First-principles data

Calculations on B_{i} in Ge (charge state +1, free-carrier scattering neglected, defect concentration 1 × 10²⁰ cm⁻³, T = 300 K, RTA) with HSE06 (partly with r2SCAN force constants) + T-matrix and Boltzmann transport (remark: the same calculation in r2SCAN missed its lab check on dopants that give free carriers; from a small supercell, whose images affect the defect strongly) yield a phonon frequency f_50 at 50% of the accumulated κ_ph of 1.0 THz and a phonon MFP at 50% thermal conductivity accumulation of 1100 nm.
With PBEsol (partly with r2SCAN force constants) + T-matrix and Boltzmann transport, we obtain for Na on Si's site in 3C-SiC (F-43m) (neutral, 3 unpaired electrons, 1e20 defects/cm³, 300 K, relaxation-time approximation) (remark: the same calculation in r2SCAN missed its lab check; leaves out scattering by the defect's spin or reorientation; may not be converged in the phonon mesh; the change in the bonds probably reaches beyond the atoms calculated; from a small supercell, whose images affect the defect strongly) a phonon frequency f_50 at 50% of the accumulated κ_ph of 2.5 THz and a phonon MFP at 50% thermal conductivity accumulation of 1300 nm.
With HSE06 (partly with r2SCAN force constants) + T-matrix and Boltzmann transport, we obtain for Sc on Zn's site in wurtzite ZnO (P63mc) (charge +1, no free-carrier scattering, 1e20 defects/cm³, 300 K, relaxation-time approximation) (remark: the same calculation in r2SCAN missed its lab check on dopants that give free carriers; the defect's scattering is probably a little low) a phonon frequency f_50 at 50% of the accumulated κ_ph of 2.0 THz and a phonon MFP at 50% thermal conductivity accumulation of 170 nm.
With r2SCAN + T-matrix and Boltzmann transport, we obtain for interstitial Mg in C (Fd-3m) (charge +2, no free-carrier scattering, 1e20 defects/cm³, 300 K, relaxation-time approximation) (remark: this method missed its lab check on dopants that give free carriers) a phonon frequency f_50 at 50% of the accumulated κ_ph of 4.3 THz and a phonon MFP at 50% thermal conductivity accumulation of 2500 nm.
With HSE06 (partly with r2SCAN force constants) + T-matrix and Boltzmann transport, we obtain for P_{O} in β-Ga2O3 (O site (CN = 3, 2 tetrahedral Ga neighbors), Q = -1, P off-site after relaxation, w/o free-carrier scattering, defect conc. 1E20/cm3, temp. 300 K, relaxation-time approx.) (remark: the same calculation in r2SCAN missed its lab check on dopants that give free carriers; the defect's scattering is probably a little low) a phonon frequency f_50 at 50% of the accumulated κ_ph of 2.0 THz and a phonon MFP at 50% thermal conductivity accumulation of 70 nm.
With PBEsol (partly with r2SCAN force constants) + T-matrix and Boltzmann transport, we obtain for As_{i} in MgO (charge state +3, free-carrier scattering neglected, defect concentration 1 × 10²⁰ cm⁻³, T = 300 K, RTA) (remark: the same calculation in r2SCAN missed its lab check on dopants that give free carriers; the defect's scattering is probably a little low) a phonon frequency f_50 at 50% of the accumulated κ_ph of 5.6 THz and a phonon MFP at 50% thermal conductivity accumulation of 18 nm.
With PBEsol (partly with r2SCAN force constants) + T-matrix and Boltzmann transport, we obtain for Ru_{B} in zinc-blende BN (charge state +1, free-carrier scattering neglected, defect concentration 1 × 10²⁰ cm⁻³, T = 300 K, RTA) (remark: the same calculation in r2SCAN missed its lab check on dopants that give free carriers; the defect's scattering is probably a little low; from a small supercell, whose images affect the defect strongly) a phonon frequency f_50 at 50% of the accumulated κ_ph of 12 THz and a phonon MFP at 50% thermal conductivity accumulation of 110 nm.
With HSE06 (partly with r2SCAN force constants) + T-matrix and Boltzmann transport, we obtain for Cr_{Si} in zinc-blende Ge0.5Si0.5 (host modeled as ordered, neutral charge state, 2S = 2, 1E20 defects/cc, temperature 300 K, relaxation-time approx.) (remark: the same calculation in r2SCAN missed its lab check; leaves out scattering by the defect's spin or reorientation; from a small supercell, whose images affect the defect strongly; the real, disordered material conducts heat much less well) a phonon frequency f_50 at 50% of the accumulated κ_ph of 1.4 THz and a phonon MFP at 50% thermal conductivity accumulation of 800 nm.